Compound & Symmetry & Method & Remark & Magnetization M [μ_B/atom] \\
\hline
cubic Mn$_{2}$Ge$_{3}$O$_{8}$ & P4$_{3}$32 & HSE06 hybrid DFT & - & 0.00 \\
monoclinic Sr$_{7}$CrTa$_{4}$V$_{4}$O$_{24}$ & P2/c & r2SCAN+U & the magnetic order is undecided & 0.05 \\
orthorhombic K$_{3}$Mn$_{2}$H$_{2}$Cl$_{5}$ & Immm & r2SCAN+rVV10 & - & 0.00 \\
TaFeSn & F-43m & r2SCAN meta-GGA & - & 0.33 \\
trigonal Ni$_{8}$MnO$_{9}$ & P$\bar{3}$1m & r2SCAN+U & - & 0.00 \\
hexagonal AgTaW$_{3}$S$_{8}$ & P6$_{3}$/mmc & r2SCAN meta-GGA & - & 0.00 \\
trigonal Sc$_{12}$Hf$_{6}$Ti$_{6}$C$_{17}$ & P$\bar{3}$m1 & r2SCAN meta-GGA & the magnetic order is undecided & 0.04 \\
CoRuAs & P-62m & r2SCAN meta-GGA & - & 0.58 \\
monoclinic Sr$_{2}$ZrTi$_{2}$O$_{8}$ & C2 & r2SCAN meta-GGA & - & 0.00 \\
triclinic Na$_{7}$CaSi$_{8}$O$_{7}$N$_{9}$ & P1 & r2SCAN+rVV10 & - & 0.00 \\
triclinic HgHfO$_{3}$ & P$\bar{1}$ & HSE06 hybrid DFT & - & 0.00 \\
orthorhombic Be$_{2}$SbI & Pna2$_{1}$ & r2SCAN meta-GGA & - & 0.00 \\
monoclinic AgTi$_{6}$V$_{3}$NS$_{17}$ & Cm & r2SCAN meta-GGA & the magnetic order is undecided & 0.11 \\
orthorhombic La$_{2}$Os & Pnma & r2SCAN meta-GGA & - & 0.00 \\
tetragonal Nb$_{2}$WB$_{2}$ & P4/mbm & r2SCAN meta-GGA & - & 0.00 \\
tetragonal Nb & P4$_{2}$/mnm & r2SCAN meta-GGA & - & 0.00 \\
HgLi2GeO4 & I-42m, No. 121 & HSE06 hybrid DFT & - & 0.00 \\
monoclinic Ga$_{5}$GeBiAs$_{3}$ & Cm & r2SCAN meta-GGA & - & 0.00 \\
monoclinic FeSi$_{5}$O$_{12}$ & P2 & r2SCAN+U & the magnetic order is undecided & 0.22 \\
Mg4ZnS5 & P2/m & r2SCAN+rVV10 & - & 0.00 \\
rhombohedral Ni$_{10}$Co$_{5}$O$_{16}$ & R$\bar{3}$m & r2SCANh & the magnetic order is undecided & 0.16 \\
orthorhombic Fr$_{2}$AgVSe$_{4}$ & Fddd & r2SCAN+rVV10 & - & 0.00 \\
trigonal YGaTe & P$\bar{3}$m1 & r2SCAN meta-GGA & - & 0.00 \\
hexagonal NaYBe$_{13}$Se$_{15}$ & P$\bar{6}$c2 & HSE06 hybrid DFT & - & 0.00 \\